Task: estimate the MACE-MPA-0 (machine-learned potential) result for a (101)-oriented CoSn2 surface (I4/mcm, no. 140) (6.1 Å film).
Answer: surface energy 0.80 J/m²